pyrochlore Sm₂Sn₂O₇ by DFT (r2SCAN) => avg. on-site spring constant k of Sm 195 N/m, avg. on-site spring constant k of Sn 432 N/m, avg. on-site spring constant k of O 203 N/m
rhombohedral ordered GeTe₀.₂₅Se₀.₇₅ (No. 160) by r2SCAN+rVV10 => avg. on-site spring constant k of Ge 70 N/m, avg. on-site spring constant k of Te 88 N/m, avg. on-site spring constant k of Se 74 N/m
cubic Nb₃Al₂N (No. 213) by DFT (r2SCAN) => avg. on-site spring constant k of Nb 230 N/m, avg. on-site spring constant k of Al 153 N/m, avg. on-site spring constant k of N 225 N/m
HfFeIrGa (F-43m) by DFT (r2SCAN) => avg. on-site spring constant k of Hf 258 N/m, avg. on-site spring constant k of Fe 143 N/m, avg. on-site spring constant k of Ir 228 N/m, avg. on-site spring constant k of Ga 127 N/m
rhombohedral Ni₂HfSnO₆ (No. 146) by r2SCAN+U => avg. on-site spring constant k of Ni 192 N/m, avg. on-site spring constant k of Hf 355 N/m, avg. on-site spring constant k of Sn 415 N/m, avg. on-site spring constant k of O 213 N/m
tetragonal TiGeSb (No. 129) by DFT (r2SCAN) => avg. on-site spring constant k of Ti 151 N/m, avg. on-site spring constant k of Ge 126 N/m, avg. on-site spring constant k of Sb 115 N/m
CaCuVTe3 (P21/m) by r2SCAN+rVV10 => avg. on-site spring constant k of Ca 51 N/m, avg. on-site spring constant k of Cu 58 N/m, avg. on-site spring constant k of V 91 N/m, avg. on-site spring constant k of Te 96 N/m
B2 VRu by DFT (r2SCAN) => avg. on-site spring constant k of V 134 N/m, avg. on-site spring constant k of Ru 130 N/m
orthorhombic MnNiSi (No. 62) by DFT (r2SCAN) => avg. on-site spring constant k of Mn 135 N/m, avg. on-site spring constant k of Ni 191 N/m, avg. on-site spring constant k of Si 215 N/m
rock-salt CaO (Fm-3m) by DFT (r2SCAN) => avg. on-site spring constant k of Ca 151 N/m, avg. on-site spring constant k of O 122 N/m
cubic Rb₂SiF₆ (No. 225) by DFT (r2SCAN) => avg. on-site spring constant k of Rb 38 N/m, avg. on-site spring constant k of Si 641 N/m, avg. on-site spring constant k of F 173 N/m
monoclinic Ba₂WO₃F₄ (No. 9) by DFT (r2SCAN) => avg. on-site spring constant k of Ba 93 N/m, avg. on-site spring constant k of W 862 N/m, avg. on-site spring constant k of O 288 N/m, avg. on-site spring constant k of F 76 N/m